DFT results

According to DFT-r2SCAN, Cl_O (6-fold site) in hexagonal perovskite Ba3LaRu2O9 (sublattice concentration 1/18) has an a-axis lattice constant of 6.036 angstrom, a c-axis length of 14.78 angstrom, a mean dopant–neighbour distance over the 2 closest atoms of 2.497 angstrom and a ΔV/V (per-atom volumes) of 2.327 %.

According to DFT-PBEsol, cubic ordered PuAs0.75P0.25 in Pm-3m has a calculated density of 10.94 g/cm³, a mean nearest-neighbour distance of 2.859 angstrom, an a-axis lattice constant of 5.719 angstrom, an average distance between As and its 6 nearest neighbours of 2.859 angstrom and an average distance between P and its 6 nearest neighbours of 2.859 angstrom.

According to DFT-r2SCAN, a (10-10)-oriented surface of hexagonal intermetallic HfIrIn in P-62m (15.5 Å thick) has a mean nearest-neighbour distance of 2.696 angstrom, a slab thickness between the outermost nuclei of 14.46 angstrom and a shortest nearest-neighbor distance of 2.562 angstrom.

At the DFT-HSE06 level, F_O (site 2 of 2) in rhombohedral strontium nickel oxide SrNi4O8 in R-3m (sublattice concentration 1/16) shows a total spin magnetic moment of the cell of 5 μ_B and a maximum local spin moment of 1.719 μ_B.

At the rev-vdW-DF2 level, a neutral C-on-N antisite in C3N in Cmmm (32-atom cell, C-rich) (remark: doubtful: it includes the strain energy of another functional's geometry) shows an E_form of 3.27 eV.

At the DFT-r2SCAN level, Al substituting for Mo in 2H-MoTe2 in P63/mmc (1 in 8) (remark: doubtful: the moment doesn't fit the electron count, so bands are partly filled on this k-mesh) shows a total spin magnetic moment of the cell of 2.75 μ_B and a maximum local spin moment of 0.708 μ_B.

At the r2SCAN+SOC level, neutral V_Zn (site 1 of 4) in monoclinic ordered Hg0.375Zn0.625Te in Cm (32-atom supercell, elemental reference states) (remark: doubtful: it includes the strain energy of another functional's geometry) shows an E_form of 2.05 eV.

According to DFT-HSE06, a (100) film of sodium chromium oxide Na3CrO4 (slab thickness of about 10 Å, indexed in the ordered cell, O atoms nearest the surface replaced with S) has a VBM depth below vacuum of 5.75 eV.

According to DFT-HSE06, monoclinic ruthenium copper oxide RuCu2O5 in C2/m has a DOS within ~0.4 eV of EF of 0.282 states/eV per atom.

At the DFT-r2SCAN level, tetragonal indium sulfide In5S8 in I-4m2 shows an a-axis lattice constant of 7.595 angstrom and a c-axis length of 10.74 angstrom.

According to LAK, rhombohedral molybdenum ruthenium germanide MoRu3Ge4 in R3 (remark: doubtful: it includes the strain energy of another functional's geometry) has an excess enthalpy over a mechanical mixture of P213 RuGe and P213 MoGe of 36.76 meV/atom.

At the DFT-HSE06 level, a (101)-oriented surface of tetragonal intermetallic Ta4RhCo in P4/mcc (3.9 Å thick) shows a DOS within ~0.2 eV of EF of 0.564 states/eV per atom.

According to EAM (force field), tetragonal intermetallic MgAgCu2 in I4/mmm (remark: without LO-TO splitting) has a maximum zone-center phonon frequency (no LO-TO splitting) of 312 cm^-1.

At the DFT-PBEsol level, a (110)-oriented surface of tetragonal iron hafnium fluoride Fe2HfF8 in I-42m (3.5 Å thick) (remark: doubtful: the cell isn't fully relaxed) shows a conduction band minimum below the vacuum level of 5.78 eV.

According to DFT-r2SCAN, Hg_Ag (8-fold site) in triclinic Ag2CuAsO4 in P1 (sublattice concentration 1/10) has an a-axis lattice constant of 5.182 angstrom, a b of 5.136 angstrom, a c-axis length of 5.237 angstrom, a mean dopant–neighbour distance over the 8 closest atoms of 2.862 angstrom and a ΔV/V (per-atom volumes) of 0.023 %.

At the PET-OMAD-S+D3(BJ) (machine-learned potential) level, neutral V_Hf (site 2 of 4) in trigonal HfSiC2 in P3m1 (48-atom supercell, elemental reference states) shows an E_form of 7.99 eV.

According to DFT-PBEsol, triclinic K9Ba9Sb8Te in P1 (middle one of the dopant pairs) has a defect pairing energy (negative when pairing is favourable) of 0.141 eV.

At the SevenNet-l3i5 (machine-learned potential) level, tetragonal intermetallic Ca5RhPd4 in P4/mmm (remark: without LO-TO splitting) shows a maximum zone-center phonon frequency (no LO-TO splitting) of 211 cm^-1.

According to DFT-r2SCAN, cubic tantalum osmium antimonide TaOsSb in F-43m has a me* of 0.32 m0.

According to HSEsol, Cd_Zn in rhombohedral manganese zinc titanium oxide MnZnTi2O6 in R3 (sublattice concentration 1/4) has a calculated widest DOS gap near the Fermi level EF of 3.174 eV, a calculated occupied-unoccupied gap of 3.174 eV, a total spin magnetic moment of the cell of 20 μ_B and a maximum local spin moment of 4.536 μ_B.

According to PET-OMAD-S (machine-learned potential), tetragonal intermetallic Y3CuZn2 in P4/mmm has a VRH shear modulus G of 31.11 GPa, a Young's modulus (Voigt–Reuss–Hill average) of 80.20 GPa, an elastic modulus C11 of 92.85 GPa, an elastic modulus C12 of 48.26 GPa, an elastic modulus C13 of 49.52 GPa and an elastic modulus C33 of 90.01 GPa.

At the OFR2 level, orthorhombic intermetallic Pd5AgAu2 in Cmmm (remark: doubtful: it includes the strain energy of another functional's geometry) shows an excess enthalpy over a mechanical mixture of Cmmm Pd5Ag3 and Cmmm Pd5Au3 of -11.10 meV/atom.

At the DFT-r2SCAN level, a (100)-oriented surface of tetragonal ordered Mg0.75Zn0.25O in P4/nmm (4.5 Å thick) shows a conduction band minimum below the vacuum level of 3.32 eV.

According to PET-MAD-S 1.6 (machine-learned potential), neutral Ti_W in orthorhombic tungsten titanium carbide WTiC2 in Pmm2 (32-atom supercell, elemental reference states) has an E_form of -0.16 eV.

At the DFT (LDA) level, a (001)-oriented surface of orthorhombic scandium(III) sulfide in Fddd (5.5 Å thick) shows a conduction band minimum below the vacuum level of 4.10 eV.

At the optB86b-vdW+SOC level, Yb_Ba in hexagonal barium chromium sulfide BaCrS3 in P6_3/mmc (25% Yb-doped) (remark: 4f moments left out) shows a DOS within ~0.4 eV of EF of 0.538 states/eV per atom, a total spin magnetic moment of the cell of 7.922 μ_B, a maximum local spin moment of 1.915 μ_B and a maximum on-site orbital magnetic moment (absolute value) of 0.031 μ_B.

According to PET-MAD-S 1.6 (machine-learned potential), a neutral C interstitial in Zr4NiS8 in C2/m (26-atom cell, from the pure elements) has an E_form of 5.12 eV.

At the PET-MAD-S 1.6 (machine-learned potential) level, a (001)-oriented surface of orthorhombic palladium copper silicide Pd8CuSi2 in Immm (5.7 Å thick) shows a surface energy γ of 1.46 J m⁻².

At the DFT-r2SCAN level, O_S in tetragonal Ni5GeS2 in I4/mmm (sublattice concentration 1/8) shows a spin polarization near EF of 2.38 % and a maximum local spin moment of 0.469 μ_B.

According to HSE06+D3(BJ), Sb_S (site 1 of 4) in trigonal ordered PtS1.6Se0.4 in P-3m1 (sublattice concentration 1/24) has a calculated widest DOS gap near the Fermi level EF of 0.269 eV and a calculated occupied-unoccupied gap of 0.000 eV.

At the DFT-r2SCAN level, La_Hf in rhombohedral hafnium niobium oxide HfNb3O6 in R-3 (sublattice concentration 1/4) shows a total spin magnetic moment of the cell of 1 μ_B and a maximum local spin moment of 0.125 μ_B.

According to DFT-HSE06, neutral Li_Ti in orthorhombic LiTiNO in Pmmn (32 atoms per supercell) (remark: doubtful: a missing or small moment may come from starting with too little spin, or none) has a calculated widest DOS gap near the Fermi level EF of 2.069 eV, a total spin magnetic moment of the cell of 0.000 μ_B and a maximum local spin moment of 0.000 μ_B.